Computed values

Formula & Space group & System & Theory & Remark & Result \\
\hline
a shorted capacitor of wurtzite Al0.67Sc0.33N (0001) on Pt(111) and under Au(111) & - & 8 cation planes thick, ordered alloy with zigzag chains of the rarer cation, fcc Pt and fcc Au strained to fit the film, abrupt single-domain model, polarized away from the top interface & r2SCAN+rVV10 & not checked against measurements & out-of-plane polarization change ΔP_z from the layered hexagonal phase to the film-center structure at zero field 104.9 μC/cm²; electric displacement field at the center of the film 104.4 μC/cm²; out-of-plane strain at the film center relative to bulk with the same in-plane lattice parameters -0.2 %; average out-of-plane polar cation–anion displacement in the bulk 0.50 angstrom \\
gas-phase dissociative electron attachment e⁻ + ScH(tBu)2 → Sc(tBu)2 + H⁻ & - & - & r2SCAN-D4//ωB97X-D3(BJ) & not checked against measurements & reaction threshold energy from thermochemistry at 0 K 2.44 eV \\
a-InGaZnO (In:Ga:Zn = 1:2:1) & - & O atom (bonded to 2 Ga and 2 Zn; 2.64 Å from the defect) at an O vacancy (charge +2; the missing O was bonded to 2 Ga and 1 Zn; nearest metals Ga at 1.9 Å, Zn at 2.3 Å, Ga at 2.6 Å, Zn at 3.2 Å and Zn at 3.2 Å) & LAK on r2SCAN geometries & such values missed their lab check; a learned potential made the glass & ¹⁷O quadrupole coupling constant (C_Q) 2.43 MHz \\
a-Al2O3 with OH coverage of 7.2 nm⁻² & - & Hf atom (bonded to 4 O, and to 2 O of the surface) of intact adsorbed Hf(OtBu)4, adsorbed at a surface density of 0.45 × 10¹⁴ per cm² & r2SCAN ΔSCF on r2SCAN+rVV10 geometries & not checked against measurements; one small patch, and a learned potential made the glass; the surface is metastable, as it has a lower form; partly dissociated, with a bond stretched by over 18%; a bond of the surface opens; less sure for a transition metal in a compound & core-level Hf 4f7/2 binding-energy shift (relative to Hf bonded to 4 O in gaseous Hf(OtBu)4) 0.47 eV; initial-state part of the Hf 4f7/2 shift (relative to Hf bonded to 4 O in gaseous Hf(OtBu)4) 1.19 eV; final-state (screening) part of the Hf 4f7/2 shift (relative to Hf bonded to 4 O in gaseous Hf(OtBu)4) -0.72 eV \\
hydroxylated hexagonal La2O3(0001) surface with 10.0 OH/nm² & - & reaction O-H* + O-Zr(NEtMe)3* → (O)2Zr(NEtMe)2* + HNEtMe (later ligand exchange; following O-H* + Zr(NEtMe)4 → O-Zr(NEtMe)3* + HNEtMe; the grafted Zr is bonded to one O and one OH of the surface), 1.20 nm² slab cell & RPBE//r2SCAN+rVV10 & not checked against measurements & reaction energy to the separated products -0.93 eV; overall reaction energy to separated products, best site found -0.89 eV; energy change of reaction up to the adsorbed products -0.38 eV; desorption energy of the gas-phase product -0.55 eV \\
the aqueous cleavage of the Si-Ge bond of SiH2-Ge on an edge of a ten-atom cage cut from silicon and capped with H, as on a (100) face, with Si elsewhere (a cluster model of SiGe) by HF & - & 3 further explicit waters, etchant at 1 mol/L, associative path & ωB97M-V/C-PCM//B3LYP-D4 & this method missed its lab check; rough, as its top isn't a saddle; ωB97M-V's barriers for Ge and SiGe are far above those from measured etch rates & free energy of activation ΔG_act (25 °C, max. rise from reactants or any prior minimum) 112.1 kJ/mol; log10 of the per-bond transition state theory rate in s⁻¹ at 25 °C in 1 M etchant -6.8 \\
anatase TiO2 (I41/amd) with Si on 6.25% of the Ti sites (1.8×10²¹ cm⁻³) & - & periodic array of neutral dopants, at the undoped r2SCAN lattice, no spin-orbit coupling & LAK on r2SCAN geometries & not checked against measurements & number of free carriers per dopant atom in the host bands 0.00 \\
monolayer GaSe-type AlSe on a polar monolayer of CuInP2Se6 & - & √3×√3 on 1×1 cells, rotated by 30°, the polar layer strained to fit, the polar layer's dipole away from GaSe-type AlSe, which lies on its side without the Cu & HSE06 on r2SCAN+rVV10 geometries & not checked against measurements & valence band maximum relative to the vacuum above (at 0.57 of the way from Γ to M in the supercell's folded zone) -6.270 eV; layer-projected weight of the valence band maximum (VBM) on layer 1 from the bottom 11 %; layer-projected weight of the valence band maximum (VBM) on layer 2 from the bottom 89 %; E_C(supercell Γ) − E_vac(top) -4.492 eV; proportion of the conduction-band-edge state localised in layer 1 from the bottom 98 %; proportion of the conduction-band-edge state localised in layer 2 from the bottom 2 % \\
amorphous In-Ga-Zn oxide (In:Ga:Zn = 2:1:3) & - & O atom (bonded to 2 Ga and 2 Zn; 2.83 Å from the defect) at an O vacancy (charge 0; the missing O was bonded to 1 In, 1 Ga and 1 Zn; nearest metals Ga at 1.7 Å, Zn at 1.7 Å, In at 2.2 Å, In at 3.0 Å and Zn at 3.3 Å) & DFT-r2SCAN & not checked against measurements; a learned potential made the glass; with the core hole its sign may differ & initial-state oxygen 1s core-electron binding energy minus its mean value in the film without defects -0.06 eV; O 1s binding energy shift in the initial-state approximation, relative to the same atom without the defect -0.11 eV \\
gas-phase oxidative addition of CH4 to Pt(CH2CHCH2)2 to form PtH(CH2CHCH2)2(CH3) & - & - & transition-state theory with Eckart tunneling on r2SCAN-D4//ωB97X-D3(BJ) & the same calculation in ωB97M-V missed its lab check on rates; may be far slower at low pressure & decadic logarithm of the reaction rate constant in cm³ per molecule per second at 100 °C in the high-pressure limit -36.4; decadic logarithm of the reaction rate constant in cm³ per molecule per second at 200 °C in the high-pressure limit -31.4; decadic logarithm of the reaction rate constant in cm³ per molecule per second at 300 °C in the high-pressure limit -28.0; decadic logarithm of the reaction rate constant in cm³ per molecule per second at 400 °C in the high-pressure limit -25.6 \\
elementary step TiF4* → TiF3* + F* at the Si/Ti-terminated (0001) surface of Ti5Si3 & - & - & harmonic transition-state theory on rev-vdW-DF2 & this method missed its lab check on barriers; the program warned about an electronic state; the saddle has no imaginary mode on a rigid slab & log10 k_f(200 °C) in s⁻¹ 12.3; log10 k_f(300 °C) in s⁻¹ 12.3; log10 k_f(400 °C) in s⁻¹ 12.3; base-10 logarithm of the per-site reverse rate constant in s⁻¹ at 300 °C and unit coverages 1.6 \\
rutile TiO2 & P42/mnm & Ru on Ti's site, net spin 1 μB at charge -1 and 0 μB at charge -2 & HISS & depends on the cell's size; the host also self-traps holes; such values missed their lab check & vertical emission energy for radiative hole capture at charge state -2 2.77 eV; vertical optical transition energy for hole ionization at q = -1 4.08 eV \\
dissociation of SiH4* into SiH3* and H* on the Si-terminated Mo3Si(110) surface precovered with 17.7 Si atoms/nm² & - & simulation cell of 1.35 nm² in the surface plane & harmonic transition-state theory on RPBE//rev-vdW-DF2 & the surface itself rearranges; the layer rearranges into a lower form than its reference; the saddle has no imaginary mode on a rigid slab; the search may have missed a lower arrangement of the layer & base-10 logarithm of the per-site reverse rate constant in s⁻¹ at 300 °C and unit coverages -0.7 \\
Ga2O3 in the amorphous state & - & Ga atom (neighbours O at 1.86, 1.88, 1.91, 2.02 and 2.06 Å; nearest metal Ga at 2.90 Å; 4.49 Å from the defect) at an O vacancy with one H 2.9 Å away (charge 0; as H on metal; the missing O was bonded to 3 Ga; the metals nearest to the vacant site are Ga at 1.4 Å, Ga at 1.8 Å, Ga at 2.6 Å, Ga at 3.4 Å and Ga at 3.5 Å) & DFT-r2SCAN & not checked against measurements; a learned potential made the glass; this method's Ga and In couplings were 30 to 70% too small in two measured radicals; the isotropic part lacks core polarization; this form is never the stable one in HSE06 & ⁶⁹Ga Fermi-contact hyperfine constant 38.5 MHz; ⁶⁹Ga principal hyperfine coupling (smallest in magnitude) 34.6 MHz; intermediate-magnitude ⁶⁹Ga A-tensor principal component 35.6 MHz; principal ⁶⁹Ga HFCC (largest in magnitude) 45.2 MHz \\
Ti(0001) bearing 3.4 terrace I per nm² & - & etch step *TiI2 + *I → TiI3(g) (the Ti is an adatom, and takes I from the terrace), lateral cell area of 1.19 nm² & RPBE//r2SCAN+rVV10 & not checked against measurements; its electronic state is in doubt; r2SCAN+rVV10's magnetism here may be an artefact; the saddle may be that of another motion & energy barrier 0.34 eV \\
single F atom on a freestanding 1H-MoS2 monolayer with one S vacancy in the top surface & - & where it lands from above & rev-vdW-DF2 on r2SCAN+rVV10 geometries & - & net spin magnetisation 1 Bohr magnetons \\
the second intermediate in the aqueous cleavage of the Si-N bond of Si(CH3)2(NH2)-NHSiH3 (a cluster model of SiCN) by two HF & - & 3 further explicit waters, etchant at 1 mol/L, its parts already together, associative path; at this point: adduct & B3LYP-D4/C-PCM & - & Si–N distance to the leaving group 2.011 angstrom; internuclear separation R(Si–F) of the new bond 1.663 angstrom; entering group–reaction centre–leaving group bond angle 84 ° \\
Cl on O's site in amorphous Ga-Zn oxide (Ga:Zn = 1:1) & - & at an O site originally bonded to Ga at 1.86 Å, Ga at 1.87 Å, Zn at 1.93 Å, Fermi level at the conduction band minimum, against ½Cl2 and ½O2 & DD-PBE0 & a learned potential made the glass; not checked against measurements; one site in one model & defect formation energy E^f[X^q] for q = +1 2.37 eV \\
low-cristobalite SiO2(101) (single-silanol coverage: 4.9 nm⁻²) & - & band of the Si-O stretch of OH bonded to Hf and Si (one mode per cell) at the reacting site after the step O-HfCl3* + H2O2 → O-HfCl2(OOH)* + HCl (earlier: HfCl4 binds at O-H and loses Cl as HCl), lateral cell size 1.6 nm² & HSE06-D3(BJ) & such values missed their lab check in r2SCAN+rVV10; the product may have lower forms; less sure, as it couples to atoms that were held & harmonic frequency 835 cm-1 \\
gaseous BaCl & - & name: barium monochloride & binary-encounter-Bethe (BEB) theory on G0W0 levels//ωB97X-D3(BJ) & not checked against measurements; too low, as an outer core shell is left out & total electron-impact ionization cross section Q_ion(50 eV) 10.2 Å²; total electron-impact ionization cross section Q_ion(70 eV) 9.47 Å²; total electron-impact ionization cross section Q_ion(100 eV) 8.30 Å²; total electron-impact ionization cross section Q_ion(200 eV) 5.75 Å²; total electron-impact ionization cross section Q_ion(500 eV) 3.05 Å²; total electron-impact ionization cross section Q_ion(1000 eV) 1.78 Å² \\
polar Pca2₁ Hf0.5Zr0.5O2 containing Eu on 12.5% of cation sites together with compensating O-site vacancies on 3.12% of O sites & - & zero stress, single Hf14Zr14Eu4O62 SQS, single domain, axis 1 ∥ long axis, axis 3 ∥ P (fluorite reference) & DFT-r2SCAN & not checked against measurements & e33 -0.71 C/m²; e31 -0.45 C/m²; e32 -1.15 C/m²; e15 0.13 C/m²; e24 0.70 C/m² \\
4H-SiC & P63mc & Ti on Si's site next to interstitial N, 4H polytype, charge +2, Cs symmetry & HSE06 at r2SCAN's lattice & - & N–C bond length at the defect 1.252 angstrom \\
diamond (carbon) & - & vacancy–Be complex (V_C–Be_C), energetically preferred configuration in each charge state & DFT-HSE06 & - & relaxation volume in charge state 0 0.2 Å³; strain derivative of the formation energy in charge state 0 under tensile biaxial strain in the (001) plane -9 meV/%; rate of change of the formation energy with uniaxial-stress tensile strain along [110], q = 0, lowest value over orientations -91 meV/%; strain derivative of the defect formation energy for uniaxial stress along [110] (tensile strain positive), charge state 0, maximum over defect orientations 82 meV/% \\
an extra Rh atom in amorphous HfAl2O5 & - & Fermi level at mid-gap & DFT-r2SCAN & not checked against measurements; a learned potential made the glass & stable charge state q 1 e \\
ordered Hf0.5Zr0.5O2 & Pc, #7 & vacancy–vacancy complex (V_Zr–V_O), O site, CN = 1 Hf + 2 Zr, ⟨d⟩ = 2.11 Å, M = 0 μB (q = -2) and 1 μB (q = -3) & HISS + one-dimensional multiphonon theory with HSE06 coupling & such values missed their lab check badly, and real capture can be far faster & direct multiphonon electron capture cross-section at room temperature, charge state -2 1.1e-18 cm² \\
(0001) face of ruthenium with 25% of its hcp hollows filled by oxygen in a 2×2 superstructure & - & C atom (bonded to 2 H, N and C; C-N 1.47 Å, C-C 1.52 Å) of intact adsorbed Hf(NEtMe)4, adsorbed at a surface density of 0.57 × 10¹⁴ per cm² & r2SCAN ΔSCF on r2SCAN+rVV10 geometries & not checked against measurements & core-level C 1s binding-energy shift (relative to C bonded to 2 H, N and C in gaseous Hf(NEtMe)4, after adding the adsorbate-free surface's work function) -0.16 eV; initial-state part of the C 1s shift (relative to C bonded to 2 H, N and C in gaseous Hf(NEtMe)4, after adding the adsorbate-free surface's work function) 2.38 eV; final-state (screening) part of the C 1s shift (relative to C bonded to 2 H, N and C in gaseous Hf(NEtMe)4, after adding the adsorbate-free surface's work function) -2.54 eV \\
16-formula-unit rutile TiO2 cell containing 3 B in place of Ti and 1 more in interstitial positions & - & space group P1, fully optimized lattice, most stable atomic arrangement found & r2SCAN+rVV10 & not checked against measurements; the rutile cell can't hold a distortion that may lower it & average length of the bonds to titanium 1.934 angstrom; minimum Ti bond distance d_min 1.754 angstrom; effective co-ordination number of titanium 5.4; Δr_max(Ti) from the ideal site 0.34 angstrom; average length of the bonds to boron 1.409 angstrom; minimum B bond distance d_min 1.355 angstrom \\
Hf/N-terminated HfN(100) with adsorbed HfNF3 & - & - & rev-vdW-DF2 & this method missed its lab check & energy of formation from Hf(s), HF(g), NH3(g) and H2(g) -8.26 eV \\
a-InGaZnO (In:Ga:Zn = 1:3:6) & - & Zn atom (bonded to 4 O; to 5 O without the defect; 3.22 Å from the defect) at interstitial H (charge -1; as a hydroxyl; nearest metals Zn at 2.6 Å, Zn at 2.6 Å, Zn at 2.6 Å, Ga at 2.7 Å and Zn at 2.7 Å) & DFT-r2SCAN & such values missed their lab check; a learned potential made the glass; metals trap two of the electrons, and in HSE06 such forms are almost never as stable as charge +1; includes a lasting rearrangement of the glass & ⁶⁷Zn NQCC (C_Q) 21.9 MHz; electric field gradient asymmetry parameter 0.38 \\
InGaZnO4 & P2/m & N on O's site next to Si on Ga's site, with its cations ordered, on the O site with 2 Ga + 2 Zn neighbours at a mean 2.03 Å, net spin 1 μB at charge +1 and 0 μB at charge 0 & r2SCAN + one-dimensional multiphonon theory with HSE06 coupling & such values missed their lab check badly, and real capture can be far faster & direct multiphonon electron capture cross-section at room temperature, charge state +1 1.7e-14 cm² \\
the reaction TiCpCl3(g) + 7/2 SiH4(g) → TiSi2(s) + CpH(g) + 3/2 SiCl2(g) + 13/2 H2(g) & - & - & r2SCAN+rVV10//rev-vdW-DF2 & this method missed its lab check, putting depositions too far uphill & reaction energy (electronic) 3.29 eV; thermodynamic driving force as ΔG of reaction at 200 °C, each gas at 1 bar 0.49 eV; thermodynamic driving force as ΔG of reaction at 300 °C, each gas at 1 bar -0.04 eV; thermodynamic driving force as ΔG of reaction at 400 °C, each gas at 1 bar -0.58 eV \\
gaseous Ge(OH)(dmamp) & - & name: (1-dimethylamino-2-methyl-2-propoxo)(hydroxo)germanium & G0W0@ωB97X-D3(BJ)//ωB97X-D3(BJ) & not checked against measurements & ionization energy of occupied level 20, counted from the highest, degenerate levels grouped 20.5 eV; ionization energy of occupied level 21, counted from the highest, degenerate levels grouped 22.1 eV; ionization energy of occupied level 22, counted from the highest, degenerate levels grouped 23.0 eV; ionization energy of occupied level 23, counted from the highest, degenerate levels grouped 23.7 eV; ionization energy of occupied level 24, counted from the highest, degenerate levels grouped 24.5 eV; ionization energy of occupied level 25, counted from the highest, degenerate levels grouped 29.1 eV \\